Formula, Space group, Method, Remark, Net moment [μB/atom]
KC4, Pmma, r²SCAN+rVV10, -, 0.00
OsSi2P4, Cm, r2SCAN, -, 0.00
GeCl2, P-3m1, r²SCAN+rVV10, -, 0.00
MnIn15Te7Se16Cl, Cm, r²SCAN+rVV10, the magnetic order is undecided, 0.12
W7PoO24, P-1, r²SCAN+U, -, 0.00
La4MgNi, F-43m, r2SCAN, -, 0.00
CuMgTeSe3O10, P1, r²SCAN+rVV10, -, 0.00
Zr4InAl3C5Bi2, P-6m2, r2SCAN, -, 0.00
Ba3Ge2O4, R-3m, r²SCAN+rVV10, -, 0.00
Sr2MgTaO5F, Cm, r2SCAN, -, 0.00
La2ZrS5, Pnma, r²SCAN+rVV10, -, 0.00
tetragonal SrSnO3, -, r2SCAN, -, 0.00
AgCuAl2Te4, I-4, r2SCAN, -, 0.00
La2NH3, I-42d, HSE06, -, 0.00
Cu3ScS3, P-31m, r2SCAN, -, 0.00
K7Sc8SbSe18, C2/m, r²SCAN+rVV10, -, 0.00
Pd29Se4, P4mm, LDA, -, 0.00
antifluorite Li2Te, -, optB86b-vdW, -, 0.00
In7Al8IrO24, P-3m1, r²SCANh, -, 0.00
Zn4InAl5S12, P1, HSE06, -, 0.00
Cs2SrI4, Pbam, r2SCAN, -, 0.00
Nb2Pt6B, I4/mcm, r²SCAN+rVV10, -, 0.00
Ca2Al2Hf2O9, Pbcn, r2SCAN, -, 0.00
InTaF6, P2/c, r2SCAN, -, 0.00
Tl2Si2O7, C2/m, r²SCAN+rVV10, -, 0.00
Mg4InPTe4, Imm2, HSE06, -, 0.00
Al3O4(OH), P-1, r2SCAN, -, 0.00
Ag12Ti5SnS18, P3, r²SCAN+rVV10, -, 0.00
TiRe2FeAl2, C2/m, r2SCAN, -, 0.00
LaPtSb, F-43m, r2SCAN, -, 0.00
CdSn2As2, R-3m, r²SCAN+rVV10, -, 0.00
Fe2Co3P, P-3m1, r2SCAN, -, 1.89